Computed values

r²SCAN predicts that LaPd2ZnAl (P4/nmm) has a nearest-neighbour Pd–Al distance of 2.51 Å, a nearest-neighbour Pd–Zn distance of 2.58 Å and a nearest-neighbour La–Pd distance of 3.33 Å.
r2SCAN shifted to the HSE06 gap predicts that calcite-type GaBO3 (R-3c) has a threshold energy for direct absorption of 1 per micrometer of 6.28 eV, a calculated energy difference ΔE (absorption onset minus band gap) of 0.02 eV, a threshold energy for direct absorption of 10 per micrometer of 8.04 eV, an optical absorption coefficient for vertical transitions at a wavelength of 589 nm of 0.00 per μm and a limiting efficiency of a 0.5-micrometre-thick solar cell based on the direct absorption spectrum of 0.0 %.
r2SCAN shifted to the HSE06 gap gives NaLiHg2F6 (R-3) a static refractive index n(0) of 1.65, an ε_∞ of 2.73, a real part of the complex refractive index at 589 nm of 1.68, a long-wavelength birefringence of 0.061, a birefringence Δn at 589 nm of 0.067 and an Abbe's number of 33.
HSE06 gives AgMn3Cr8S16 (R3m) a calculated bandgap energy of 0.00 eV.
r2SCAN+rVV10 predicts that Ho2Sb5 (P21/m) has an intraband plasma frequency of 1.88 eV, a root-mean-square Fermi velocity of 3.76 ×10⁵ m/s, a ρλ of 60.8 ×10⁻¹⁶ Ω m², a minimum plasma energy ħω_p of 0.94 eV, a max. plasma freq. of 2.34 eV and a product of resistivity and electron mean free path along the most favourable axis of 43.4 ×10⁻¹⁶ Ω m².
r2SCAN+rVV10 shifted to the HSE06 gap gives Cd(NO3)(OH)·H2O (Pbca) a threshold energy for direct absorption of 1 per micrometer of 5.46 eV, a calculated energy difference ΔE (absorption onset minus band gap) of 0.26 eV, a threshold energy for direct absorption of 10 per micrometer of 6.37 eV, an optical absorption coefficient for vertical transitions at a wavelength of 589 nm of 0.00 per μm and a limiting efficiency of a 0.5-micrometre-thick solar cell based on the direct absorption spectrum of 0.0 %.
r²SCAN predicts that Sc2Cu (Pnma) has an elastic stiffness constant C44 of 49.7 GPa, an elastic stiffness constant C55 of 14.4 GPa and an elastic stiffness constant C66 of 50.9 GPa.
r2SCAN+U+rVV10 predicts that MnTcCl6 (C2) has an atomic volume of 24.1 Å³/atom.